According to r2SCAN+U, Mo2NiO7 (R-3, #148) (remark: the magnetic order is undecided) has a maximum local magnetic moment of 1.71 μB, a saturation magnetisation μ_0M_s of 0.13 T and a ferromagnetic stabilization energy relative to the lowest competing magnetic order of 0.0 meV per magnetic atom. At the r2SCAN+U level, Cs3NiO6 (P-1, #2) (remark: the magnetic order is undecided) shows a maximum local magnetic moment of 0.78 μB, a saturation magnetisation μ_0M_s of 0.10 T and a ferromagnetic stabilization energy relative to the lowest competing magnetic order of -4 meV per magnetic atom.